DFT results

Crystal & Symmetry & Method & D(E) averaged from about 0.2 eV below to about 0.2 eV above EF [states/eV per atom] \\
\hline
L12 Ag3Mg & Pm-3m & WC & 0.286 \\